Relaxed structures from a DFT study of Sb on Si's site next to interstitial F in Si (Fd-3m)

They can include metastable forms and reference structures, such as a clean host or a free molecule. Learned potentials proposed many of the starting structures, and made any amorphous part.

A periodic cell (FSbSi215), relaxed in HSE06:
217
Lattice="16.3327 0 0 0 0 16.3327 0 -16.3327 0" pbc="T T T"
Si 6.127 -15.652 0.683
Si 0.709 -15.644 0.7
Si 11.526 -15.626 0.724
Si 3.425 -12.92 0.697
Si 8.839 -12.924 0.687
Si 14.299 -12.902 0.7
Si 0.69 -10.186 0.697
Si 6.125 -10.202 0.684
Si 11.567 -10.205 0.682
Si 3.408 -7.486 0.684
Si 8.844 -7.487 0.682
Si 14.292 -7.484 0.683
Si 0.686 -4.771 0.687
Si 6.124 -4.766 0.682
Si 11.568 -4.775 0.681
Si 14.318 -2.085 0.724
Si 3.406 -2.044 0.682
Si 8.836 -2.042 0.681
Si 15.649 -14.295 2.046
Si 2.043 -11.567 2.047
Si 7.481 -11.563 2.043
Si 4.764 -8.846 2.044
Si 10.206 -8.846 2.044
Si 2.047 -6.129 2.043
Si 7.487 -6.124 2.043
Si 12.928 -6.129 2.047
Si 4.765 -3.405 2.044
Si 10.212 -3.399 2.038
Si 7.482 -0.683 2.047
Si 4.773 -14.293 2.052
Si 10.175 -14.28 2.075
Si 12.927 -11.556 2.056
Si 15.651 -8.837 2.052
Si 15.664 -3.436 2.075
Si 2.055 -0.684 2.056
Si 12.929 -0.682 2.065
Si 3.411 -15.653 3.412
Si 8.829 -15.652 3.42
Si 14.289 -15.655 3.415
Si 0.679 -12.931 3.402
Si 6.128 -12.928 3.408
Si 11.562 -12.924 3.41
Si 3.404 -10.206 3.406
Si 8.846 -10.207 3.404
Si 14.29 -10.2 3.412
Si 0.683 -7.483 3.408
Si 6.126 -7.485 3.403
Si 11.567 -7.487 3.405
Si 3.404 -4.765 3.404
Si 8.85 -4.76 3.399
Si 14.292 -4.782 3.421
Si 0.686 -2.049 3.41
Si 6.124 -2.043 3.405
Si 11.568 -2.042 3.414
Si 2.043 -14.291 4.763
Si 7.476 -14.291 4.773
Si 12.928 -14.287 4.766
Si 4.764 -11.568 4.765
Si 10.206 -11.563 4.768
Si 15.653 -11.567 4.763
Si 2.043 -8.846 4.765
Si 7.485 -8.846 4.764
Si 12.927 -8.843 4.768
Si 4.765 -6.125 4.764
Si 10.206 -6.124 4.763
Si 15.652 -6.134 4.773
Si 2.047 -3.404 4.768
Si 7.487 -3.404 4.763
Si 12.928 -3.408 4.767
Si 4.768 -0.683 4.768
Si 10.202 -0.683 4.767
Si 15.657 -0.683 4.766
Si 0.685 -15.654 6.123
Si 6.123 -15.654 6.127
Si 11.566 -15.652 6.123
Si 3.404 -12.93 6.124
Si 8.841 -12.928 6.122
Si 14.289 -12.926 6.123
Si 0.681 -10.207 6.124
Si 6.125 -10.207 6.125
Si 11.565 -10.202 6.124
Si 3.404 -7.486 6.125
Si 8.846 -7.485 6.124
Si 14.29 -7.488 6.127
Si 0.683 -4.769 6.122
Si 6.126 -4.765 6.124
Si 11.567 -4.766 6.126
Si 3.408 -2.045 6.124
Si 8.844 -2.043 6.126
Si 14.292 -2.044 6.123
Si 4.77 -14.289 7.48
Si 10.197 -14.293 7.476
Si 15.653 -14.291 7.476
Si 2.044 -11.567 7.483
Si 7.485 -11.568 7.485
Si 12.928 -11.563 7.479
Si 4.764 -8.846 7.485
Si 10.205 -8.846 7.485
Si 15.654 -8.841 7.48
Si 2.043 -6.126 7.485
Si 7.485 -6.125 7.485
Si 12.927 -6.129 7.482
Si 4.764 -3.405 7.485
Si 10.206 -3.405 7.484
Si 15.651 -3.413 7.476
Si 2.048 -0.682 7.479
Si 7.481 -0.683 7.482
Si 12.928 -0.683 7.482
Si 3.418 -15.656 8.831
Si 8.838 -15.653 8.839
Si 14.293 -15.65 8.836
Si 0.68 -12.931 8.837
Si 6.126 -12.93 8.846
Si 11.552 -12.92 8.824
Si 3.403 -10.207 8.846
Si 8.844 -10.206 8.845
Si 14.287 -10.193 8.831
Si 0.681 -7.485 8.846
Si 6.125 -7.486 8.846
Si 11.565 -7.486 8.841
Si 3.404 -4.767 8.845
Si 8.846 -4.765 8.846
Si 14.29 -4.773 8.839
Si 0.69 -2.058 8.824
Si 6.125 -2.045 8.841
Si 11.567 -2.044 8.844
Si 2.07 -14.281 10.179
Si 7.486 -14.291 10.206
Si 12.904 -14.29 10.172
Si 4.767 -11.567 10.205
Si 10.203 -11.567 10.206
Si 15.662 -11.541 10.179
Si 2.044 -8.844 10.205
Si 7.485 -8.846 10.206
Si 12.928 -8.84 10.202
Si 4.764 -6.126 10.206
Si 10.206 -6.129 10.202
Si 15.653 -6.124 10.206
Si 2.043 -3.408 10.206
Si 7.481 -3.404 10.202
Si 12.927 -3.417 10.195
Si 4.771 -0.682 10.202
Si 10.194 -0.684 10.195
Si 15.654 -0.707 10.172
Si 0.771 -15.733 11.479
Si 11.55 -15.644 11.541
Si 14.211 -12.84 11.479
Si 14.299 -2.061 11.541
Si 6.127 -15.654 11.565
Si 3.413 -12.931 11.57
Si 8.847 -12.931 11.57
Si 0.68 -10.198 11.57
Si 6.126 -10.207 11.569
Si 11.552 -10.186 11.559
Si 3.404 -7.485 11.569
Si 8.841 -7.483 11.567
Si 14.289 -7.484 11.565
Si 0.679 -4.763 11.57
Si 6.128 -4.769 11.567
Si 11.562 -4.771 11.563
Si 3.425 -2.058 11.559
Si 8.839 -2.049 11.563
Si 12.877 -0.734 12.843
Si 4.773 -14.291 12.929
Si 10.204 -14.295 12.934
Si 7.486 -11.567 12.929
Si 2.07 -11.541 12.92
Si 12.904 -11.533 12.929
Si 4.77 -8.841 12.928
Si 10.197 -8.837 12.931
Si 15.653 -8.837 12.929
Si 2.043 -6.124 12.929
Si 7.476 -6.134 12.93
Si 12.928 -6.127 12.926
Si 4.773 -3.413 12.931
Si 10.175 -3.436 12.918
Si 15.649 -3.407 12.934
Si 2.078 -0.707 12.929
Si 7.483 -0.683 12.926
Sb 15.575 -14.368 13.007
Si 3.414 -15.65 14.289
Si 8.834 -15.655 14.294
Si 6.127 -12.926 14.293
Si 11.55 -12.902 14.283
Si 3.418 -10.193 14.295
Si 8.838 -10.2 14.292
Si 14.293 -10.197 14.289
Si 0.685 -7.484 14.293
Si 6.123 -7.488 14.292
Si 11.566 -7.484 14.291
Si 3.411 -4.773 14.292
Si 8.829 -4.782 14.291
Si 14.289 -4.777 14.294
Si 0.709 -2.061 14.283
Si 11.526 -2.085 14.265
Si 6.127 -2.044 14.291
Si 0.771 -12.84 14.371
Si 14.006 -15.937 14.576
F 12.998 -0.613 15.585
Si 2.078 -14.29 15.678
Si 7.483 -14.287 15.654
Si 12.877 -14.204 15.705
Si 4.771 -11.563 15.654
Si 10.194 -11.556 15.655
Si 15.653 -11.533 15.678
Si 2.048 -8.84 15.654
Si 7.481 -8.843 15.655
Si 12.928 -8.843 15.655
Si 4.768 -6.129 15.655
Si 10.202 -6.129 15.654
Si 15.657 -6.127 15.654
Si 2.055 -3.417 15.655
Si 7.482 -3.408 15.654
Si 12.929 -3.426 15.654
Si 4.768 -0.683 15.655
Si 10.185 -0.682 15.654
Si 15.739 -0.734 15.705

A periodic cell (FSbSi215, charge +1, net moment 1 μB), relaxed in HSE06:
217
Lattice="16.3327 0 0 0 0 16.3327 0 -16.3327 0" pbc="T T T"
Si 14.672 -2.423 0.054
Si 0.848 -4.931 0.557
Si 0.68 -15.64 0.687
Si 6.122 -15.648 0.679
Si 11.488 -15.571 0.676
Si 3.405 -12.927 0.677
Si 8.821 -12.904 0.677
Si 14.285 -12.916 0.682
Si 0.684 -10.212 0.678
Si 6.131 -10.214 0.676
Si 11.565 -10.205 0.679
Si 3.448 -7.531 0.67
Si 8.844 -7.488 0.677
Si 14.297 -7.501 0.677
Si 6.129 -4.767 0.678
Si 11.557 -4.764 0.687
Si 3.417 -2.048 0.677
Si 8.833 -2.036 0.682
F 13.665 -1.416 1.345
Si 4.771 -14.278 2.039
Si 15.638 -14.279 2.041
Si 2.042 -11.571 2.04
Si 7.476 -11.559 2.046
Si 12.923 -11.561 2.045
Si 4.786 -8.87 2.045
Si 10.195 -8.855 2.039
Si 15.653 -8.857 2.041
Si 12.9 -6.163 2.027
Si 7.487 -6.126 2.04
Si 4.774 -3.404 2.041
Si 10.195 -3.389 2.041
Si 2.079 -0.651 2.027
Si 7.477 -0.674 2.045
Si 10.155 -14.239 2.065
Si 2.115 -6.198 2.052
Sb 15.753 -3.504 2.08
Si 12.672 -0.423 2.297
Si 3.42 -15.632 3.408
Si 8.821 -15.638 3.414
Si 0.679 -12.928 3.403
Si 6.12 -12.919 3.406
Si 11.555 -12.905 3.414
Si 3.401 -10.209 3.402
Si 8.835 -10.203 3.406
Si 14.288 -10.207 3.407
Si 0.681 -7.498 3.399
Si 6.126 -7.485 3.402
Si 11.548 -7.504 3.408
Si 3.415 -4.765 3.399
Si 8.845 -4.763 3.403
Si 6.124 -2.039 3.407
Si 14.281 -15.558 3.486
Si 14.168 -4.883 3.529
Si 11.475 -2.032 3.486
Si 0.8 -1.919 3.528
Si 2.041 -14.285 4.765
Si 7.47 -14.278 4.775
Si 12.9 -14.229 4.825
Si 4.758 -11.564 4.768
Si 10.194 -11.553 4.775
Si 15.65 -11.566 4.766
Si 2.042 -8.85 4.766
Si 7.481 -8.842 4.768
Si 12.927 -8.85 4.767
Si 15.662 -6.162 4.803
Si 4.767 -6.126 4.766
Si 10.202 -6.124 4.765
Si 2.079 -3.413 4.803
Si 7.483 -3.401 4.766
Si 12.894 -3.378 4.807
Si 4.766 -0.678 4.767
Si 10.146 -0.651 4.825
Si 15.627 -0.644 4.807
Si 0.686 -15.631 6.146
Si 6.118 -15.647 6.133
Si 3.401 -12.926 6.128
Si 8.84 -12.923 6.132
Si 0.682 -10.21 6.126
Si 6.121 -10.205 6.127
Si 11.563 -10.201 6.133
Si 3.403 -7.487 6.122
Si 8.842 -7.484 6.128
Si 14.286 -7.51 6.149
Si 0.678 -4.762 6.136
Si 6.126 -4.765 6.126
Si 11.548 -4.769 6.146
Si 3.426 -2.037 6.149
Si 11.554 -15.637 6.152
Si 14.292 -12.898 6.157
Si 8.814 -2.043 6.157
Si 14.287 -2.038 6.15
Si 4.758 -14.286 7.49
Si 10.194 -14.277 7.504
Si 15.649 -14.278 7.5
Si 2.041 -11.566 7.487
Si 7.48 -11.564 7.491
Si 12.921 -11.554 7.502
Si 15.655 -8.861 7.497
Si 4.762 -8.846 7.487
Si 10.203 -8.842 7.49
Si 2.046 -6.129 7.486
Si 7.483 -6.125 7.487
Si 12.928 -6.127 7.492
Si 4.778 -3.406 7.497
Si 10.194 -3.4 7.501
Si 15.653 -3.403 7.499
Si 2.044 -0.679 7.492
Si 7.471 -0.672 7.502
Si 12.921 -0.672 7.5
Si 3.404 -15.649 8.85
Si 3.403 -10.207 8.847
Si 0.684 -7.49 8.844
Si 6.124 -7.487 8.847
Si 11.565 -7.487 8.85
Si 3.407 -4.767 8.844
Si 8.838 -15.647 8.857
Si 14.29 -15.646 8.853
Si 0.684 -12.923 8.851
Si 6.122 -12.928 8.85
Si 11.564 -12.922 8.856
Si 8.844 -10.205 8.85
Si 14.291 -10.212 8.852
Si 8.84 -4.768 8.851
Si 14.289 -4.767 8.851
Si 0.684 -2.039 8.851
Si 6.129 -2.041 8.852
Si 11.562 -2.041 8.853
Si 2.042 -14.287 10.207
Si 7.481 -14.286 10.215
Si 12.926 -14.286 10.21
Si 4.762 -11.568 10.21
Si 10.203 -11.564 10.215
Si 15.653 -11.567 10.205
Si 12.926 -8.86 10.197
Si 2.044 -8.849 10.207
Si 7.484 -8.846 10.21
Si 4.766 -6.127 10.207
Si 10.204 -6.125 10.207
Si 15.655 -6.132 10.201
Si 2.049 -3.405 10.201
Si 7.484 -3.403 10.205
Si 12.926 -3.404 10.206
Si 4.777 -0.676 10.197
Si 10.202 -0.677 10.21
Si 15.653 -0.677 10.206
Si 14.296 -7.515 11.539
Si 3.432 -2.046 11.539
Si 6.124 -15.651 11.572
Si 0.684 -15.649 11.562
Si 11.565 -15.648 11.566
Si 3.404 -12.932 11.569
Si 8.845 -12.928 11.573
Si 14.29 -12.92 11.559
Si 0.686 -10.217 11.563
Si 6.125 -10.208 11.569
Si 11.567 -10.207 11.572
Si 3.406 -7.489 11.566
Si 8.848 -7.488 11.569
Si 0.685 -4.769 11.556
Si 6.134 -4.769 11.563
Si 11.566 -4.768 11.562
Si 8.837 -2.041 11.56
Si 14.292 -2.043 11.558
Si 4.764 -14.289 12.932
Si 10.207 -14.291 12.931
Si 15.652 -14.276 12.911
Si 2.044 -11.574 12.928
Si 7.484 -11.568 12.931
Si 12.929 -11.57 12.929
Si 15.652 -8.864 12.914
Si 4.765 -8.848 12.928
Si 10.206 -8.848 12.932
Si 12.926 -6.172 12.878
Si 2.044 -6.127 12.923
Si 7.491 -6.127 12.928
Si 4.78 -3.403 12.914
Si 10.192 -3.403 12.912
Si 15.656 -3.406 12.91
Si 2.089 -0.676 12.877
Si 7.486 -0.68 12.929
Si 12.93 -0.681 12.915
Si 14.295 -4.821 14.215
Si 0.737 -2.045 14.215
Si 3.404 -15.653 14.286
Si 8.847 -15.65 14.29
Si 14.28 -15.624 14.259
Si 0.679 -12.931 14.289
Si 6.125 -12.93 14.289
Si 11.567 -12.93 14.29
Si 3.407 -10.214 14.285
Si 8.847 -10.209 14.289
Si 14.291 -10.21 14.288
Si 0.688 -7.511 14.268
Si 6.131 -7.49 14.285
Si 11.57 -7.487 14.286
Si 3.428 -4.771 14.268
Si 8.848 -4.762 14.289
Si 6.127 -2.041 14.288
Si 11.541 -2.03 14.259
Si 12.85 -3.515 15.507
Si 15.764 -0.601 15.507
Si 4.766 -11.57 15.65
Si 15.653 -11.568 15.649
Si 2.048 -8.858 15.647
Si 7.487 -8.85 15.65
Si 12.927 -8.85 15.647
Si 15.642 -6.161 15.612
Si 4.775 -6.131 15.647
Si 2.077 -3.392 15.612
Si 7.484 -3.404 15.649
Si 4.766 -0.677 15.647
Si 2.044 -14.288 15.65
Si 7.484 -14.29 15.651
Si 12.932 -14.282 15.659
Si 10.206 -11.567 15.651
Si 10.205 -6.127 15.65
Si 10.198 -0.682 15.659

A periodic cell (FSbSi215, charge +2), relaxed in HSE06:
217
Lattice="16.3327 0 0 0 0 16.3327 0 -16.3327 0" pbc="T T T"
Si 14.526 -2.276 0.203
Si 0.872 -4.955 0.523
Si 0.685 -15.651 0.691
Si 6.125 -15.649 0.679
Si 11.46 -15.543 0.681
Si 3.405 -12.931 0.679
Si 8.809 -12.892 0.675
Si 14.287 -12.914 0.681
Si 0.687 -10.217 0.676
Si 6.128 -10.211 0.674
Si 11.565 -10.208 0.679
Si 3.449 -7.532 0.664
Si 8.848 -7.488 0.679
Si 14.3 -7.51 0.675
Si 6.133 -4.771 0.676
Si 11.568 -4.768 0.69
Si 3.427 -2.051 0.675
Si 8.831 -2.037 0.681
F 13.598 -1.352 1.331
Si 4.774 -14.279 2.038
Si 15.637 -14.28 2.036
Si 2.044 -11.573 2.04
Si 7.469 -11.552 2.049
Si 12.924 -11.561 2.046
Si 4.785 -8.868 2.045
Si 10.196 -8.858 2.038
Si 15.657 -8.864 2.04
Si 12.901 -6.174 2.024
Si 7.49 -6.127 2.04
Sb 15.766 -3.516 2.038
Si 4.78 -3.408 2.04
Si 10.197 -3.388 2.036
Si 2.091 -0.652 2.024
Si 7.478 -0.674 2.046
Si 10.133 -14.216 2.075
Si 2.117 -6.201 2.052
Si 12.59 -0.341 2.371
Si 3.427 -15.631 3.41
Si 8.814 -15.635 3.418
Si 0.681 -12.932 3.402
Si 6.118 -12.917 3.407
Si 11.551 -12.897 3.418
Si 3.402 -10.211 3.401
Si 8.834 -10.202 3.407
Si 14.29 -10.21 3.406
Si 0.68 -7.5 3.396
Si 6.127 -7.485 3.401
Si 11.548 -7.51 3.41
Si 3.417 -4.764 3.396
Si 8.849 -4.764 3.402
Si 6.127 -2.04 3.406
Si 14.283 -15.542 3.501
Si 14.165 -4.878 3.508
Si 11.458 -2.033 3.501
Si 0.795 -1.916 3.508
Si 2.043 -14.287 4.763
Si 7.466 -14.275 4.779
Si 12.893 -14.216 4.837
Si 4.758 -11.564 4.769
Si 15.652 -11.569 4.764
Si 10.192 -11.549 4.779
Si 2.044 -8.851 4.765
Si 12.928 -8.853 4.767
Si 7.481 -8.841 4.769
Si 15.664 -6.156 4.794
Si 4.768 -6.128 4.765
Si 10.204 -6.126 4.763
Si 2.073 -3.415 4.794
Si 7.486 -3.402 4.764
Si 12.899 -3.374 4.804
Si 4.77 -0.679 4.767
Si 15.623 -0.65 4.804
Si 10.133 -0.644 4.838
Si 0.687 -15.634 6.141
Si 6.117 -15.647 6.135
Si 3.402 -12.927 6.128
Si 8.839 -12.923 6.133
Si 0.683 -10.213 6.122
Si 6.123 -10.206 6.126
Si 11.564 -10.2 6.135
Si 3.406 -7.489 6.121
Si 8.844 -7.485 6.128
Si 14.286 -7.506 6.142
Si 0.679 -4.762 6.134
Si 6.129 -4.767 6.122
Si 11.551 -4.77 6.141
Si 3.423 -2.036 6.142
Si 11.552 -15.636 6.157
Si 14.294 -12.891 6.164
Si 8.807 -2.044 6.164
Si 14.289 -2.039 6.153
Si 4.758 -14.287 7.491
Si 10.193 -14.276 7.508
Si 15.65 -14.282 7.497
Si 2.042 -11.569 7.486
Si 7.481 -11.564 7.492
Si 12.921 -11.55 7.507
Si 15.656 -8.861 7.49
Si 4.765 -8.848 7.486
Si 10.204 -8.841 7.491
Si 2.048 -6.131 7.482
Si 7.486 -6.126 7.486
Si 12.93 -6.128 7.489
Si 4.778 -3.407 7.49
Si 10.198 -3.4 7.497
Si 15.655 -3.406 7.498
Si 2.045 -0.68 7.489
Si 7.466 -0.671 7.507
Si 12.921 -0.672 7.5
Si 3.404 -15.651 8.85
Si 0.685 -12.929 8.849
Si 6.124 -12.929 8.85
Si 3.407 -10.211 8.844
Si 8.846 -10.207 8.85
Si 0.688 -7.495 8.838
Si 6.128 -7.49 8.844
Si 11.568 -7.487 8.85
Si 3.412 -4.771 8.838
Si 8.845 -4.769 8.849
Si 14.291 -4.771 8.848
Si 0.687 -2.042 8.848
Si 8.838 -15.648 8.859
Si 14.291 -15.648 8.852
Si 11.565 -12.922 8.859
Si 14.293 -10.209 8.855
Si 6.126 -2.044 8.855
Si 11.564 -2.042 8.852
Si 2.044 -14.29 10.207
Si 7.482 -14.287 10.216
Si 12.929 -14.288 10.208
Si 4.765 -11.57 10.208
Si 10.204 -11.565 10.216
Si 15.654 -11.575 10.204
Si 2.047 -8.854 10.202
Si 12.927 -8.858 10.2
Si 7.487 -8.848 10.208
Si 4.771 -6.13 10.202
Si 10.207 -6.127 10.207
Si 15.658 -6.139 10.193
Si 2.056 -3.408 10.193
Si 7.491 -3.405 10.204
Si 12.929 -3.407 10.202
Si 4.775 -0.677 10.2
Si 10.204 -0.679 10.209
Si 15.657 -0.68 10.202
Si 14.302 -7.514 11.541
Si 0.7 -4.783 11.54
Si 3.431 -2.052 11.542
Si 0.683 -15.653 11.563
Si 6.126 -15.653 11.573
Si 11.566 -15.649 11.563
Si 3.407 -12.935 11.567
Si 8.847 -12.93 11.573
Si 14.29 -12.927 11.564
Si 0.69 -10.224 11.557
Si 6.129 -10.212 11.566
Si 11.569 -10.209 11.573
Si 3.414 -7.497 11.558
Si 8.851 -7.49 11.567
Si 6.141 -4.773 11.557
Si 11.57 -4.766 11.563
Si 8.844 -2.041 11.564
Si 14.296 -2.046 11.552
Si 4.766 -14.291 12.93
Si 10.21 -14.293 12.93
Si 15.655 -14.282 12.919
Si 2.047 -11.577 12.925
Si 7.487 -11.57 12.931
Si 12.93 -11.573 12.93
Si 4.77 -8.854 12.926
Si 15.655 -8.874 12.908
Si 10.208 -8.849 12.93
Si 12.926 -6.172 12.882
Si 2.054 -6.137 12.914
Si 7.494 -6.13 12.925
Si 4.791 -3.406 12.908
Si 10.199 -3.406 12.919
Si 15.669 -3.42 12.884
Si 2.088 -0.677 12.882
Si 7.49 -0.681 12.93
Si 12.934 -0.684 12.907
Si 14.327 -4.839 14.2
Si 0.755 -2.077 14.201
Si 3.407 -15.655 14.289
Si 8.852 -15.653 14.291
Si 14.278 -15.642 14.263
Si 0.681 -12.931 14.289
Si 6.128 -12.934 14.288
Si 11.57 -12.935 14.291
Si 3.413 -10.222 14.282
Si 8.851 -10.212 14.288
Si 14.293 -10.214 14.285
Si 0.704 -7.531 14.253
Si 6.138 -7.496 14.282
Si 11.572 -7.49 14.289
Si 3.448 -4.787 14.253
Si 8.848 -4.764 14.289
Si 6.131 -2.044 14.285
Si 11.559 -2.028 14.263
Si 12.886 -3.53 15.503
Si 15.779 -0.636 15.504
Si 2.043 -14.29 15.648
Si 4.769 -11.576 15.649
Si 15.655 -11.569 15.647
Si 2.056 -8.868 15.645
Si 7.493 -8.852 15.649
Si 12.929 -8.856 15.644
Si 15.656 -6.193 15.599
Si 4.785 -6.139 15.645
Si 10.207 -6.126 15.648
Si 2.11 -3.406 15.599
Si 7.486 -3.406 15.647
Si 4.773 -0.679 15.644
Si 7.486 -14.292 15.651
Si 12.936 -14.285 15.664
Si 10.209 -11.57 15.651
Si 10.202 -0.687 15.664
